DFT results

* monoclinic CaRb2S4U (P2/m): r2SCAN+rVV10 V/N 27.8 Å³/atom
* orthorhombic AlNY3 (Cmcm): r²SCAN largest on-site spin moment (sphere-integrated) 0.08 μB
* Hf5Te8 (C2/m): r2SCAN+rVV10 D(EF) 0.40 per eV per atom
* monoclinic IrTi8V2 (C2/m): r²SCAN largest on-site spin moment (sphere-integrated) 1.82 μB
* LiSrCeCl6 (P-31c): r2SCAN+U VB1–VB2 splitting in the spin channel of the VBM 0.00 eV, energy separation between the spin-up and spin-down valence-band maxima 2.06 eV
* Li2FeF6 (P42/mnm): HSE06 size of the largest magnetic moment inside any iron atomic sphere 3.31 μB, size of the largest magnetic moment inside any fluorine atomic sphere 0.13 μB
* NaCuThTe3 (Cmcm): r2SCAN+rVV10 minimum copper–tellurium bond distance d_min 2.63 Å, minimum thorium–tellurium bond distance d_min 3.11 Å, minimum sodium–tellurium bond distance d_min 3.29 Å
* cubic Cr2FeV (F-43m): r²SCAN unscreened Drude ħω_p 3.57 eV, lowest plasmon energy 15.95 eV, solar absorptance αs (opaque) 42 %, daylight transmittance of a 10 nm film 16 %, absorptive part ε2 of the interband dielectric function averaged from 800 to 2500 nm 34
* orthorhombic AuBaNSr (Cmcm): r2SCAN+rVV10 mean net atomic charge of Ba from Bader analysis 1.30 e, mean net atomic charge of Sr from Bader analysis 1.37 e, mean net atomic charge of Au from Bader analysis -0.81 e, mean net atomic charge of N from Bader analysis -1.86 e
* CuGaTeS (Cc): r²SCAN linear pressure coefficient of Eg 72.5 meV/GPa, theoretical bandgap volume deformation potential αV -4.88 eV, theoretical dE_g^dir/d ln V -4.88 eV, bulk modulus −V(∂P/∂V) 67.4 GPa
* tetragonal Al2Co9Ta (P4/mmm): r²SCAN average Bader volume of Ta 13.0 Å³, average Bader volume of Co 13.0 Å³, average Bader volume of Al 5.4 Å³
* tetragonal CuS2Y (P-42_1m): r²SCAN yttrium 4d occupation number per atom 1.8, copper 3d occupation number per atom 9.8, Cu 3d-band center vs. VBM (occupied states) -1.60 eV, sulfur 3p occupation number per atom 4.8, S 3p-band center vs. VBM (occupied states) -3.35 eV
* monoclinic F7IrLa (P2_1/c): r²SCAN ΔEf -2.91 eV per atom
* cubic GeLa12Si6 (Im-3): r²SCAN plasma frequency ωp 0.99 eV, √⟨v_F²⟩ 1.38 ×10⁵ m/s, resistivity–mean free path product (ρλ) 80.6 ×10⁻¹⁶ Ω m²
* orthorhombic GeHSe (Immm): r2SCAN+rVV10 in-plane me* 0.14 m₀, electron density-of-states effective mass 0.85 m₀, conduction-band effective DOS at 300 K 2e+19 per cm³, splitting between the lowest and second-lowest conduction bands 0.05 eV, mh* 0.13 m₀, effective mass of holes within the layers 0.084 m₀
* cubic IrMnV2 (F-43m): r²SCAN vanadium 3d occupation number per atom 3.9, occupied V 3d band center relative to the Fermi level -2.08 eV, manganese 3d occupation number per atom 5.6, occupied Mn 3d band center relative to the Fermi level -2.86 eV, iridium 5d occupation number per atom 8.0, occupied Ir 5d band center relative to the Fermi level -3.76 eV
* Na4Cu(P3O9)2·4H2O (P-1): HSE06 size of the largest magnetic moment inside any copper atomic sphere 0.81 μB
* orthorhombic Ba2S5ZnZr (Cmc2_1): r2SCAN+rVV10 a-axis electron effective mass 0.28 m₀, conduction-band effective mass along c 1.0 m₀, electron effective mass along the b axis 6.0 m₀
* monoclinic Cu2InLa8 (C2/m): r²SCAN plasma frequency ωp 2.43 eV, √⟨v_F²⟩ 2.99 ×10⁵ m/s, resistivity–mean free path product (ρλ) 26.1 ×10⁻¹⁶ Ω m², lowest Drude plasma frequency 1.98 eV, maximum Drude plasma frequency 2.68 eV, product of bulk resistivity and mean free path (ρ0λ) along the optimal axis 20.6 ×10⁻¹⁶ Ω m²
* monoclinic N2O3Ti3 (Cm): r²SCAN linear pressure coefficient of Eg 3.6 meV/GPa, theoretical bandgap volume deformation potential αV -0.73 eV, theoretical dE_g^dir/d ln V -0.69 eV, bulk modulus −V(∂P/∂V) 203 GPa
* triclinic C5H18N2O21Se6V3 (P1): r2SCAN+U+rVV10 distance to the convex hull 268 meV per atom, crystallographic density Dx 3.05 g cm⁻³
* BiGaS3 (Ama2): r²SCAN Eg (r2SCAN, no SOC) 2.00 eV
* hexagonal Mn5Si3: r²SCAN unscreened Drude ħω_p 3.36 eV, unscreened plasma energy (minimum over polarisation directions) 3.01 eV, lowest plasmon energy 19.92 eV, solar absorptance αs (opaque) 46 %, daylight transmittance of a 10 nm film 25 %, width of the hyperbolic region 0.00 eV
* tetragonal Br2CeGdO2 (P4mm): r2SCAN+rVV10 net magnetization 1.00 Bohr magnetons per atom